Calculated properties

Task: estimate the PBEsol on rescaled r²SCAN geometries result for a C_{i} center in cobalt monoaluminide (space group Pm-3m, No. 221) (under 1 bar each of CH4 and H2, if no compound forms) (remark: not checked against measurements; run without spin, though r2SCAN would give the crystal moments).
Answer: log10 of the carbon solubility (atoms per host atom) at 100 °C -54.2, log10 of the carbon solubility (atoms per host atom) at 400 °C -27.7 and log10 of the carbon solubility (atoms per host atom) at 800 °C -15.2

Q: What does ωB97M-V//ωB97X-D3(BJ) give for gaseous RhCl4 (name: rhodium tetrachloride)?
A: The Rh 4d contribution to the orbital occupied by the extra electron at the optimized anion geometry is 60 %, the Cl 3p contribution to the orbital occupied by the extra electron at the optimized anion geometry is 40 % and the root-mean-square orbital radius r_rms of the excess electron (relaxed anion) is 1.8 Å.

Q: What does r2SCAN give for wurtzite GaN containing 16.7 at.% lanthanum relative to total cations ((0001) film at +2% biaxial strain, one quasi-random Ga40La8N48 cell, single domain) (remark: not checked against measurements)?
A: The piezoelectric constant e33 is 1.10 C/m2, the piezoelectric constant e31 is -0.32 C/m2, the piezoelectric constant e15 is -0.30 C/m2 and the effective piezoelectric stress coefficient e31,f of a clamped film is -0.70 C/m2.

Task: estimate the ωB97M-V/C-PCM//B3LYP-D4 result for the oxidation of the Si–Si bond in the silicon cluster model SiH2(OH)-SiH2SiH3 by HO2⁻ in aqueous solution (3 further explicit waters, etchant at 1 mol/L, multistep oxidation) (remark: this method missed its lab check).
Answer: overall free-energy barrier ΔG‡ (25 °C, largest climb from the reactants or any earlier minimum) 23.9 kJ mol⁻¹ and lg(k/s⁻¹) per bond from Eyring theory at 25 °C and c(etchant) = 1 mol/L 8.6